Simulation summary

With PET-OMAD-S (machine-learned potential), we obtain for anosovite-type Ta3N5 (ε_[100] = +3%, uniaxial) a total energy per atom referenced to zero strain of 9.101 meV/atom and a uniaxial stress (+ tensile, − compressive) of 7.746 GPa.

Calculations on tetragonal Ni5Co4Mo3 (P4/mmm) (in the unit cell of Fe3Co4Ni5) with LAK yield an electronic density of states near the Fermi level (within about 0.4 eV) of 1.163 states/eV per atom.

With LDA, we obtain for tetragonal Hf4O4TeS3 (I4mm) a hole effective mass m_h* harmonically averaged over directions of 0.462 mₑ.

With HSE06, we obtain for NaHgS (C2/m) (on the lattice of NaHgSe) (remark: doubtful: it relaxed to a cell whose proportions differ from the given one's by over 8%) a calculated direct band gap of 2.832 eV.